Calculated properties

In experiments on HfN (NaCl type, Fm-3m), the Debye temperature is 291 K (298 K, diffraction, X-ray Debye-Waller factors).
Task: estimate the RPBE result for zinc blende HfN.
Answer: longitudinal sound speed in the polycrystalline material 5.336 km s⁻¹, transverse sound velocity vt of the polycrystalline aggregate 2.812 km s⁻¹ and elastic Debye temperature θD 378.9 K

Q: What does PBEsol give for Al3GaSb2As2 (space group Pmm2)?
A: The longitudinal sound speed in the polycrystalline material is 4.933 km s⁻¹, the transverse sound velocity vt of the polycrystalline aggregate is 2.783 km s⁻¹ and the elastic Debye temperature θD is 311.5 K.

Task: estimate the PET-OMat-S (machine-learned potential) result for CsAlO2 (space group Fd-3m).
Answer: longitudinal sound speed in the polycrystalline material 5.661 km s⁻¹, transverse sound velocity vt of the polycrystalline aggregate 3.155 km s⁻¹ and elastic Debye temperature θD 404.7 K

When Nb3Si (Pm-3n) is measured, the Debye temperature is 310 K (A15).
Task: estimate the PBE result for A15 Nb3Si (space group Pm-3n).
Answer: longitudinal sound speed in the polycrystalline material 6.168 km s⁻¹, transverse sound velocity vt of the polycrystalline aggregate 3.267 km s⁻¹ and elastic Debye temperature θD 425.3 K

Q: What does PET-MAD-S 1.6 (machine-learned potential) give for fluorite-type PtGa2 (space group Fm-3m)?
A: The longitudinal sound speed in the polycrystalline material is 3.389 km s⁻¹, the transverse sound velocity vt of the polycrystalline aggregate is 0.933 km s⁻¹ and the elastic Debye temperature θD is 121.9 K.

Task: estimate the SevenNet-0 (machine-learned potential) result for W3Sb7 (space group Im-3m).
Answer: longitudinal sound speed in the polycrystalline material 3.945 km s⁻¹, transverse sound velocity vt of the polycrystalline aggregate 1.713 km s⁻¹ and elastic Debye temperature θD 204.4 K

Q: What does PET-OMat-S (machine-learned potential) give for Co3Au (space group Pm-3m)?
A: The longitudinal sound speed in the polycrystalline material is 4.924 km s⁻¹, the transverse sound velocity vt of the polycrystalline aggregate is 2.671 km s⁻¹ and the elastic Debye temperature θD is 380.7 K.

Task: estimate the PET-MAD-S 1.6 (machine-learned potential) result for NaIn3 (space group Pm-3m).
Answer: longitudinal sound speed in the polycrystalline material 2.896 km s⁻¹, transverse sound velocity vt of the polycrystalline aggregate 1.534 km s⁻¹ and elastic Debye temperature θD 174.3 K